{"compound": "W7Mo5", "space_group": "C2/m", "system": "(100) surface, 6.7 Å film", "method": "HSE12s", "remark": "doubtful: it includes the strain energy of another functional's geometry", "surface energy σ [J/m^2]": 3.70}